Calculated properties

[DFT (r2SCAN)] Fe5MoGe2 in P-4m2 (remark: doubtful: two programs disagree under PBEsol): energy of mixing from Fe3Ge and Mo3Ge in the Pm-3n structure = 139.5 meV/atom